orthorhombic cobalt monophosphide / r2SCAN / maximum local magnetic moment: 0.31 μ_B / saturation magnetization: 0.15 T / unsigned degree of spin polarisation at EF: 53 % / ferromagnetic stabilization energy relative to the lowest competing magnetic order: 6.8 meV per magnetic atom
Mn₂₄Co₅ (C2) / r2SCAN / maximum local magnetic moment: 3.58 μ_B / saturation magnetization: 0.00 T / unsigned degree of spin polarisation at EF: 0.00 %
Fe₂Ni₇ (P3̄1m) / r2SCAN / maximum local magnetic moment: 2.99 μ_B / saturation magnetization: 1.28 T / unsigned degree of spin polarisation at EF: 65 % / ferromagnetic stabilization energy relative to the lowest competing magnetic order: 34 meV per magnetic atom
Cr₂TiSe₄ (C2/m) / r2SCAN / maximum local magnetic moment: 3.16 μ_B / saturation magnetization: 0.66 T / unsigned degree of spin polarisation at EF: 100 % / ferromagnetic stabilization energy relative to the lowest competing magnetic order: 26 meV per magnetic atom
Ni₃Ir₁₃ (Amm2) / r2SCAN / maximum local magnetic moment: 0.83 μ_B / saturation magnetization: 0.00 T / unsigned degree of spin polarisation at EF: 0.00 % / ferromagnetic stabilization energy relative to the lowest competing magnetic order: -8.4 meV per magnetic atom
beta-CoGa / r2SCAN / maximum local magnetic moment: 0.73 μ_B / saturation magnetization: 0.00 T / unsigned degree of spin polarisation at EF: 0.00 % / ferromagnetic stabilization energy relative to the lowest competing magnetic order: -40 meV per magnetic atom
Mn₃Pd₅ (Cmmm) / revTPSS / maximum local magnetic moment: 3.85 μ_B / saturation magnetization: 0.41 T / unsigned degree of spin polarisation at EF: 18 % / ferromagnetic stabilization energy relative to the lowest competing magnetic order: -147 meV per magnetic atom [experimental value: ordered moment = 4.2 μB (orthorhombic, powder, for Mn, one of two inequivalent Mn sites, neutron diffraction)]
Fe3Co5 (Cmmm) / OFR2 / maximum local magnetic moment: 2.81 μ_B / saturation magnetization: 2.26 T / unsigned degree of spin polarisation at EF: 63 % / ferromagnetic stabilization energy relative to the lowest competing magnetic order: 160 meV per magnetic atom